With GGA-PBEsol, we obtain for Ca3Nb2O8 (R-3m) an electron effective mass m* of 0.46 m_e. With HSE06+D3, we obtain for 1T-HfS₂ (P-3m1) (+2% [0001] uniaxial strain, lateral dimensions fixed) an electron effective mass m* of 0.58 m_e.